Q: What does vdW-DF-C09 give for Ni2HfAs2(11-20) surface in P-3m1, no. 164 (5.9 Å film) (remark: doubtful: it includes the strain energy of another functional's geometry)?
A: The γ_surf is 1.69 J/m^2.

Task: estimate the HSE06 result for Ga3NPSb(11-20) surface in P3m1, no. 156 (7.5 Å film) (remark: doubtful: it includes the strain energy of another functional's geometry).
Answer: γ_surf 0.06 J/m^2

Q: What does HSE06 give for Rh2Ti(100) surface in Pnma, no. 62 (10.5 Å film) (remark: doubtful: it includes the strain energy of another functional's geometry)?
A: The γ_surf is 2.62 J/m^2.

Task: estimate the GGA-PBEsol result for Cu2Ba3O6(101) surface in I4/mmm, no. 139 (7.7 Å film).
Answer: γ_surf 0.70 J/m^2

Q: What does PET-OMat-S+D3(BJ) (machine-learned potential) give for ordered Mg0.4Cd0.6Se0.4Te0.6(100) surface in I-4m2, no. 119 (8.9 Å film)?
A: The γ_surf is 0.43 J/m^2.

Q: What does GGA-PBEsol give for Tl2PdCl6(110) surface in Fm-3m, no. 225 (13.7 Å film)?
A: The γ_surf is 0.10 J/m^2.

Task: estimate the HSE06 result for Fe2Si(11-20) surface in P-3m1, no. 164 (7.8 Å film) (remark: doubtful: it includes the strain energy of another functional's geometry).
Answer: γ_surf 1.41 J/m^2

Q: What does r²SCAN give for ThBa2Li2S5(100) surface in C2/m, no. 12 (12.0 Å film)?
A: The γ_surf is 0.54 J/m^2.

Task: estimate the HSE12 result for TiK2Br4I2(001) surface in C2/m, no. 12 (18.7 Å film) (remark: doubtful: it includes the strain energy of another functional's geometry).
Answer: γ_surf 0.05 J/m^2

Q: What does r²SCAN give for Co2Mn3(001) surface in C2/c, no. 15 (5.8 Å film) (remark: doubtful: it includes the strain energy of another functional's geometry)?
A: The γ_surf is 1.81 J/m^2.

Q: What does r²SCAN give for Ru5Nb2Ta(100) surface in Pbam, no. 55 (13.5 Å film)?
A: The γ_surf is 2.99 J/m^2.

Task: estimate the r2SCAN+D4 result for BiIn2Te(001) surface in Cmcm, no. 63 (6.1 Å film).
Answer: γ_surf 0.25 J/m^2

Q: What does r2SCAN+rVV10 give for GaNiPdTi(110) surface in F-43m, no. 216 (8.5 Å film) (remark: doubtful: it includes the strain energy of another functional's geometry)?
A: The γ_surf is 1.89 J/m^2.

Task: estimate the r2SCAN+SOC result for InSrBa(110) surface in F-43m, no. 216 (5.8 Å film) (remark: doubtful: it includes the strain energy of another functional's geometry).
Answer: γ_surf 0.43 J/m^2

Task: estimate the GGA-PBEsol result for the (100) surface of YMn2GeSi in I4mm (7.7 Å film).
Answer: γ_surf 2.14 J/m^2

Task: estimate the vdW-DF3-opt2 result for CaCs2F4(001) surface in I4/mmm, no. 139 (14.7 Å film).
Answer: γ_surf 0.23 J/m^2